Simulation summary

DFT-PBEsol predicts that LiCdSb [P63mc] has a lowest optical phonon frequency at Γ (imaginary shown as negative) of 42.82 cm⁻¹.